DFT results

InAlP2 [P3m1, #156], (0001) in-plane biaxial strain of -4.5%
functional: GFN1-xTB (tight binding)
energy relative to the unstrained cell: 45.23 meV/atom
mean in-plane stress, positive in tension: -7.157 GPa